Benchmark for (NO2)ClO4 (C2/c)

### Density
| source | value | notes |
|---|---|---|
| r2SCAN+rVV10 | 2.39 g/cm³ | calculated |
| r2SCAN+D4 | 2.34 g/cm³ | calculated |
| r2SCAN meta-GGA | 2.26 g/cm³ | calculated |
| expt. | 2.22 g/cm³ | solid |

### Formation energy
| source | value | notes |
|---|---|---|
| r2SCAN meta-GGA | 0.041 eV/atom | calculated |
| r2SCAN+rVV10 | -0.025 eV/atom | calculated |
| r2SCAN+D4 | -0.001 eV/atom | calculated |
| expt. | 8.7 kcal/mol, or 0.0472 eV/atom | formation enthalpy, solid, 298 K |
| expt. | 37 kJ/mol, or 0.0479 eV/atom | formation enthalpy, solid |